First-principles data

Within PBE+D3(BJ), NbSe$_{2}$ [P6$_{3}$/mmc] is found to have an energy of formation of -0.87 eV/atom. Within MACE-MPA-0+D3(BJ) (machine-learned potential), a substitutional Br impurity at the Te site (site 1 of 2) in InGaSeTe [P1] (1 in 8) is found to have a substitution energy of -0.78 eV. Sr$_{2}$Pd$_{3}$Pt [R$\bar{3}$m] was studied in r²SCAN+rVV10 (remark: doubtful: it includes the strain energy of another functional's geometry), where its energy of formation equals -0.73 eV/atom. A neutral vacancy on the Co sublattice (site 2 of 2) in TaNbCo$_{6}$ [P$\bar{6}$m2] (24-atom cell) was studied in DFT (PBEsol), where its density of states within about 0.4 eV of the Fermi level equals 1.137 states/eV per atom.